DFT results

When cubic In2PdLi (space group #225) is calculated with PBEsol, the average volume per atom is 17.2 Å^3/atom.